Calculated properties

PBEsol on HSE06 geometries run on SiO2/4H-SiC (polar faces, model 4), regular C-C bond with added 2 H (charge +2; 0.1 Å into the 4H-SiC from the interface at the Si face (0001) of 4H-SiC; nearest its centre are C at 1.2 Å, H at 1.8 Å and Si at 1.8 Å) in a stack (remark: atoms' shifts narrowly missed their lab check; one small model of the interface; a bond of the stack has broken; the named bond stays whole, and another breaks) finished: defect-induced initial-state C 1s CLS of a single atom at 3.0 Å from the centre of the defect = 0.69 eV, defect-induced initial-state Si 2p CLS of a single atom at 3.1 Å from the centre of the defect = 0.77 eV, defect-induced initial-state C 1s CLS of a single atom at 3.2 Å from the centre of the defect = 0.75 eV, defect-induced initial-state O 1s CLS of a single atom at 3.6 Å from the centre of the defect = 3.64 eV, defect-induced initial-state Si 2p CLS of a single atom at 3.7 Å from the centre of the defect = 1.44 eV, defect-induced initial-state Si 2p CLS of a single atom at 4.3 Å from the centre of the defect = 0.57 eV